Calculated properties

Al on Si's site near the interface of SiO2 on the polar faces of Al0.25Ga0.75N, 3.8 Å into the amorphous SiO2 from interface 2, the N face, (000-1), of Al0.25Ga0.75N against SiO2, at a site bonded to 4 O / HISS (remark: one site in one model; the same calculation in HSE06 missed its lab check) / thermodynamic charge-state transition energy (0/-1) from the valence band top of Al0.25Ga0.75N: 0.64 eV
a Ga vacancy near the interface of Si3N4 on the polar faces of Al0.25Ga0.75N, 3.9 Å into the Al0.25Ga0.75N from interface 2, the N face, (000-1), of Al0.25Ga0.75N against Si3N4, at a site bonded to 4 N / TASK (remark: one site in one model; a nearby site is lower; a lower state of another sort isn't counted; the defect moves or rebonds away from this site; the same calculation in HSE06 missed its lab check) / thermodynamic charge-state transition energy (-1/-2) from the valence band top of Al0.25Ga0.75N: 1.40 eV
an N vacancy near the interface of Al2O3 on Al0.25Ga0.75N(0001), 1.5 Å into the Al0.25Ga0.75N from interface 1, the Ga face, (0001), of Al0.25Ga0.75N against Al2O3 / TASK (remark: one site in one model; a metastable level in HSE06; the defect moves or rebonds away from this site; a lower state of another sort isn't counted; the same calculation in HSE06 missed its lab check) / thermodynamic charge-state transition energy (+3/+2) from the valence band top of Al0.25Ga0.75N: 1.17 eV